Simulation summary

α-cristobalite SiO$_2$(101) with a single-silanol density of 4.9 nm⁻², reaction O-H* + GeH4 → O-GeH3* + H2 (first ligand exchange), 1.63 nm² supercell; transition-state theory on HSE06-D3(BJ)//r2SCAN+rVV10 (remark: r2SCAN+rVV10 missed its lab check on barriers); log10(r/s⁻¹) per free site from the gas at 1 Torr and 100 °C: -20.4; log10(r/s⁻¹) per free site from the gas at 1 Torr and 200 °C: -15.5; log10(r/s⁻¹) per free site from the gas at 1 Torr and 300 °C: -12.3; log10(r/s⁻¹) per free site from the gas at 1 Torr and 400 °C: -10.0; log10 k for the surface reaction of the adsorbed reactant (k in s⁻¹, 100 °C): -14.2; log10 k for the surface reaction of the adsorbed reactant (k in s⁻¹, 200 °C): -8.7